First-principles data

BeY3CrS7 (P63), point defect P_{S} (site 2 of 3), sublattice concentration 1/14
functional: r²SCAN
remark: not the ground state
cell length a: 9.548 Å
c lattice constant: 6.056 Å
average nearest-neighbor distance at the 2-coordinate dopant site: 2.363 Å
relative change in mean atomic volume: 0.259 %

La3Fe2Sn7 (P2/m), point defect Ca_{La} (next to 4 Fe and 10 Sn), sublattice concentration 1/6
functional: PBEsol
density of states within about 0.4 eV of the Fermi energy: 0.743 states/eV per atom
spin polarisation of the electronic states near the Fermi level: -17.72 %
net μ_spin per cell: 4.217 μB
largest single-site spin moment (m_max): 1.204 μB

GeSi2 (P63/mmc), neutral Si vacancy (next to 4 Si), 36-atom cell
functional: GAM
remark: doubtful: the moment doesn't fit the electron count, so bands are partly filled on this k-mesh
net μ_spin per cell: 0.612 μB
largest single-site spin moment (m_max): 0.075 μB

In4Al2P3As3 (Cm)
functional: r²SCAN
average volume per atom: 25.2 Å^3/atom

ordered Ba0.75Ca0.25Se (Cmmm), point defect As_{Se} (next to 5 Ba and 1 Ca), sublattice concentration 1/16
functional: PBEsol
remark: doubtful: two programs disagree under PBEsol
largest single-site spin moment (m_max): 0.546 μB

Ru3Pt5 (P4/mmm), (110) surface, 3.8 Å film
functional: PET-OMat-S (machine-learned potential)
surface energy per unit area: 2.19 J m-2

Ca4GeTe3Se2 (P1)
functional: PET-OMAD-S (machine-learned potential)
average volume per atom: 28.3 Å^3/atom

InAl3AsSb3 (Cm)
functional: optPBE-vdW
theoretical minimum direct energy gap: 0.387 eV

α′-Ag3In (Pm-3m), Cu substituting for In, 1 in 8
functional: PET-OMAD-S (machine-learned potential)
substitution energy E_sub: 0.59 eV

Ca2PtAu (Fm-3m)
functional: MS0
density of states within about 0.4 eV of the Fermi energy: 0.450 states/eV per atom

LiNbO3-type ZnGeO3 (R3c), In substituting for Ge, 1 in 8
functional: MS-B86bl
theoretical maximum gap around the Fermi energy: 1.993 eV
theoretical ε(lowest unoccupied) − ε(highest occupied): 0.000 eV

Sb3Te2Se2 (C2/m), point defect S_{Te}, x_S = 12.5%
functional: mTASK
remark: doubtful: the cells may differ in a second way, such as a distortion that only some of them made, so their differences needn't come from the stated change
density of states within about 0.4 eV of the Fermi energy: 0.287 states/eV per atom

W3VS4Te4 (P3m1), point defect As_{Te} (site 2 of 4), sublattice concentration 1/16
functional: MACE-MPA-0 (machine-learned potential)
remark: doubtful: it includes the strain energy of another functional's geometry
substitution energy E_sub: -0.03 eV

Cd5ZnSe3Te3 (P3m1), point defect V_{Se} (q = 0) (site 2 of 3), 36-atom simulation cell, with respect to the elemental phases
functional: PBEsol+D3
remark: doubtful: it includes the strain energy of another functional's geometry
E_form: 3.51 eV

YbB2 (P6/mmm)
functional: PBEsol
remark: doubtful: the average over energy may be far from the value at the Fermi level itself, and can even change the other way
density of states within about 0.4 eV of the Fermi energy: 2.867 states/eV per atom

ZnSiCS (P3m1)
functional: LDA
average volume per atom: 13.5 Å^3/atom

Y2Pd3ZnSi4 (P-4m2), point defect Cu_{Pd} (5-fold site), sublattice concentration 1/12
functional: HSE06
density of states within about 0.4 eV of the Fermi energy: 0.275 states/eV per atom

Zn3CdAs4O14 (P1)
functional: r2SCAN0
theoretical band gap Eg: 4.99 eV

Ba2MgZn3Ga4 (P-4m2)
functional: PBEsol
density of states within about 0.4 eV of the Fermi energy: 0.528 states/eV per atom

Al2Si2S3O3 (P1)
functional: r2SCAN+D4
mean clamped-ion dielectric constant: 4.898
n∞ (orientational average): 2.213

La3Sn4Bi (I4/mcm), point defect Sb_{Bi}, sublattice concentration 1/4
functional: HSE06
density of states within about 0.4 eV of the Fermi energy: 0.458 states/eV per atom

V3Se4 (C2/m), (110)-oriented surface, thickness t = 9.6 Å
functional: r²SCAN
remark: not the ground state
net spin moment: 1.00 Bohr magnetons per atom

NaAg3TiTe4 (P-43m), point defect Mg_{Ag}, sublattice concentration 1/12
functional: r²SCAN
substitution energy E_sub: -0.89 eV

K2NaLiTe2 (P-4m2)
functional: PET-OMat-S (machine-learned potential)
average volume per atom: 33.4 Å^3/atom